Q: What does r2SCAN+rVV10 give for PuPbAgSe₃ (space group P2₁/m)?
A: The volume is 26.5 Å³/atom.

Q: What does r2SCAN give for Ga₂CoTi₂ (space group I4₁/amd)?
A: The mean Bader basin volume (Ti) is 11.1 Å³, the mean Bader basin volume (Co) is 16.1 Å³ and the mean Bader basin volume (Ga) is 18.5 Å³.

Q: What does r2SCAN give for TlNaK₂O₃ (space group P2₁/c)?
A: The electron density of states mass is 0.44 m_e, the effective density of conduction states at 300 K is 7.4e+18 per cm³, the distance to the next conduction band is 0.91 eV, the hole mass is 7.6 m_e, the hole density of states mass is 6.3 m_e and the effective density of valence states at 300 K is 4e+20 per cm³.

Q: What does r2SCAN give for IrPtBa₂O₆ (space group C2/m)?
A: The field gradient Vzz (Ba) is -10.6 ×10²¹ V/m², the field gradient's asymmetry (Ba) is 0.54, the quadrupole coupling size (Ba) is 60.6 MHz and the highest NQR line (Ba) is 31.7 MHz.